DFT results

compound	symmetry	theory	remark	cell volume per atom [Å³/atom]
KRb2TiCl6	R-3	PET-OMat-S (machine-learned potential)	-	32
HfTa$_4$C$_5$	I4/mmm	r2SCAN meta-GGA	-	11
CrNiP	Pnma	SevenNet-l3i5 (machine-learned potential)	not the ground state	11
CuLi$_4$	I4/m	MACE-MPA-0 (machine-learned potential)	-	16